Computed values

an As vacancy near the interface of pseudomorphic Al0.25Ga0.75As on GaAs(001), 7.8 Å into the Al0.25Ga0.75As from interface 2, at a site bonded to 1 Al + 3 Ga by HSE06 (remark: one site in one model; this method missed its lab check) => U_eff (q = +2) -0.33 eV, U_eff (q = +1) 0.98 eV, U_eff (q = 0) -0.05 eV
amorphous In-Ga-Zn oxide (In:Ga:Zn = 5:1:6), O atom (bonded to 2 In and 2 Zn; 3.27 Å from the defect) at an O vacancy holding one H (charge +1; as H on metal; the missing O was bonded to 2 In and 2 Zn; nearest metals In at 1.8 Å, In at 2.1 Å, Zn at 2.4 Å, Zn at 2.7 Å and Zn at 2.9 Å) by r²SCAN (remark: such values missed their lab check; a learned potential made the glass; includes a lasting rearrangement of the glass) => nuclear quadrupole coupling constant C_Q of ¹⁷O -1.85 MHz, asymmetry parameter of the nuclear quadrupole interaction 0.71
HfSiO4 (I4_1/amd, #141), H_i-Y_Hf, net charge 0 e by r²SCAN (remark: such values missed their lab check, which had only other elements) => initial-state Hf 4f core-level binding energy shift relative to the pristine crystal for an atom 3.1 Å from the defect center 0.20 eV
baddeleyite (ZrO2), N_i, M_tot = 1 μ_B at q = 0, M_tot = 0 μ_B at q = -1, metastable state at q = 0 by HSE06 (remark: one charge is never the lowest (negative U); such values missed their lab check) => PL FWHM (0 K, electron capture, initial charge 0) 0.55 eV
amorphous Ga-Zn oxide (Ga:Zn = 1:1), Zn atom (bonded to 4 O at 1.91 to 2.11 Å) (the higher in coupling of 2 such), defect-free, quenched sample 7 by r²SCAN (remark: such values missed their lab check; a learned potential made the glass) => ⁶⁷Zn quadrupole coupling constant (C_Q) 37.9 MHz, asymmetry parameter of the nuclear quadrupole interaction 0.40
aqueous-phase Si–N bond cleavage by H2O, assisted by H3PO4, at the SiF2-NH linkage of the ring SiF2NH(SiH2NH)3 (cluster model of silicon nitride), microsolvated by 3 extra waters, 1 mol/L etchant, associative route by PBE0-D3(BJ)/SMD//B3LYP-D4 (remark: this method missed its lab check) => relative Gibbs energy of the pre-reactive complex (25 °C, separated reactants as zero) 15.8 kJ mol⁻¹, free energy of the Si–O bond-forming transition state TS1 relative to the isolated reactants at 25 °C 32.9 kJ mol⁻¹, G(first intermediate, adduct) − G(separated reactants) at 25 °C 20.5 kJ mol⁻¹, G_rel of the 2nd TS (H transfer, 25 °C, reference: reactants at infinite separation) 23.7 kJ mol⁻¹, second-intermediate free energy referenced to the free reactants (adduct, 25 °C) 6.0 kJ mol⁻¹, Gibbs energy of the third activated complex (Si-O bond forming) minus the summed Gibbs energies of the individual reactants at 25 °C 39.9 kJ mol⁻¹
bare RuAl(110), etch step CH3Cl(g) → CH3 (on 1 Al and 2 Ru) + Cl (on 2 Ru) (CH3Cl breaking its C-Cl bond), 1.00 nm² cell by r2SCAN+rVV10 (remark: not checked against measurements; its electronic state is in doubt; r2SCAN+rVV10's magnetism here may be an artefact) => reverse activation energy 2.37 eV
CH3OH* dissociation to CH2OH* + H* at the (100) surface of rhodium by harmonic transition-state theory on optB88-vdW//rev-vdW-DF2 (remark: the same calculation in rev-vdW-DF2 missed its lab check on barriers) => log10 of the rate constant of the forward reaction in s⁻¹ at 200 °C 7.0, log10 of the rate constant of the forward reaction in s⁻¹ at 300 °C 7.8, log10 of the rate constant of the forward reaction in s⁻¹ at 400 °C 8.4, log10 of the reverse reaction rate per site in s⁻¹ at unit coverages and 300 °C 6.2, common logarithm of the reaction probability per molecule striking the surface from the gas at 300 °C -2.2